{"compound": "TmAu3Al7", "space_group": "#167", "method": "r²SCAN", "elastic constant (C11) [GPa]": 184, "elastic constant (C12) [GPa]": 76.7, "elastic constant (C13) [GPa]": 69.5, "elastic constant (C33) [GPa]": 243, "elastic constant (C44) [GPa]": 81.7, "elastic constant (C14) [GPa]": -2.1}